Compound, Symmetry, System, Method, Specific surface energy [J/m²]
Si2N3H, P63/m, (0001) surface, r²SCAN+rVV10, 1.9